Simulation summary

According to DFT (PBEsol), a neutral Co vacancy (V(Co)) (12-fold site) in Co2Al5 intermetallic (space group P63/mmc) (28-atom cell) has an average outward relaxation of the first-neighbor shell around the defect of 0.011 angstrom and a max. displacement of host atoms of 0.089 angstrom.
At the DFT-LDA level, a 2D sheet of titanium disulfide (space group P-3m1) (1 layer) (remark: doubtful: it includes the strain energy of another functional's geometry) shows a formation energy of -1.39 eV per atom.
According to PBEsol+D3(BJ), InGa3Se4 (indium gallium selenide) (space group P21/m) has a m_h* (harmonic average over directions) of 0.203 m_e.
At the DFT (PBE) level, Mn incorporated on the Na sublattice (Mn(Na)) (site 2 of 2) in Na2TaNbO6 (sodium tantalum niobium oxide) (space group R3) (1 in 6) shows an a-axis lattice constant of 5.504 angstrom, a c of 13.83 angstrom, a mean distance between the dopant and its 6 nearest neighbours of 2.302 angstrom and an atomic volume change ΔΩ/Ω_0 of -1.416 %.